Si–N bond cleavage in Si(CH3)(NH2)2-NHSiH3 (SiCN cluster model) by HF2⁻ and NH4⁺ in aqueous solution, associative mechanism, not the lowest pathway located, 3 additional explicit waters, preformed etchant complex at 1 mol/L / LC-ωPBE-D3(BJ)/SMD//B3LYP-D4 (remark: this method missed its lab check; ωB97M-V's Si-N barriers are far below those from measured etch rates) / largest free energy barrier at 25 °C measured from the reactants or any preceding minimum 49.4 kJ mol⁻¹
the aqueous cleavage of the Si-C bond of Si(OH)2F-CH3 (a cluster model of a low-k organosilicate) by NH2O⁻, 3 further explicit waters, etchant at 1 mol/L, associative path / ωB97M-V/SMD//B3LYP-D4 (remark: this method missed its lab check; B3LYP-D4 and ωB97M-V disagree, so the saddle may be misplaced) / largest free energy barrier at 25 °C measured from the reactants or any preceding minimum 144.1 kJ mol⁻¹ / decadic logarithm of the Eyring–Polanyi rate per bond in s⁻¹ at 25 °C with etchant at 1 mol dm⁻³ -12.5 / log k_2 (Eyring, per bond, k_2 in M⁻¹ s⁻¹, 25 °C, infinite dilution) -7.3
aqueous-phase reaction SiH(GeH3)2-OH + OH⁻ breaking the Si-O bond (cluster model of SiGe), extra explicit waters: 3, etchant: 1 M, mechanism: associative / LC-ωPBE-D3(BJ)/SMD//B3LYP-D4 (remark: this method missed its lab check) / largest free energy barrier at 25 °C measured from the reactants or any preceding minimum 58.5 kJ mol⁻¹ / decadic logarithm of the Eyring–Polanyi rate per bond in s⁻¹ at 25 °C with etchant at 1 mol dm⁻³ 2.6
GeH(GeH3)(OH)-GeH3 germanium cluster model with its Ge-Ge bond oxidized by peroxyacetic acid and HF in aqueous solution, 3 extra explicit H2O, preassociated etchant at 1 mol/L, multistep oxidation / ωB97M-V/SMD//B3LYP-D4 (remark: this method missed its lab check; B3LYP-D4 and ωB97M-V disagree, so the saddle may be misplaced; probably too high, as this functional overestimates saddles with a long O-O bond; ωB97M-V's barriers for Ge and SiGe are far above those from measured etch rates) / largest free energy barrier at 25 °C measured from the reactants or any preceding minimum 110.2 kJ mol⁻¹ / log10 of the pseudo-first-order Eyring rate constant per bond in s⁻¹ at 25 °C and 1 mol/L preassociated etchant -6.5
aqueous oxidation of the Si-As bond of SiH2(OH)-AsH2 (a cluster model of arsenic-doped silicon) by peracetic acid, 3 additional explicit water molecules, 1 M etchant, stepwise oxidation, alternative to the lowest pathway found / ωB97M-V/C-PCM//B3LYP-D4 (remark: this method missed its lab check) / largest free energy barrier at 25 °C measured from the reactants or any preceding minimum 102.2 kJ mol⁻¹
acidic H3O⁺-promoted hydrolysis of GeH(GeH3)2-GeH3 in water breaking the Ge-Ge bond (cluster model of Ge), plus 3 explicit H2O, etchant conc. 1 M, proceeding directly with no adduct on a path other than the lowest found / ωB97M-V/SMD//B3LYP-D4 (remark: this method missed its lab check; ωB97M-V's barriers for Ge and SiGe are far above those from measured etch rates) / largest free energy barrier at 25 °C measured from the reactants or any preceding minimum 196.0 kJ mol⁻¹